Compound	Space group	Case	Functional	Remark	Reciprocal of the direction-averaged inverse hole effective mass [m₀]
C22H15I2O6P	P1	-	r²SCAN+D3(BJ)	doubtful	2.195
BaSrLaNbO6	Cm	-	DFT (PBEsol)	doubtful	3.169
N	Cmcm	3 GPa	vdW-DF3-opt1	-	3.401
Br4 S1 W1	P1̄	0.5 GPa	DFT-LDA	doubtful	2.464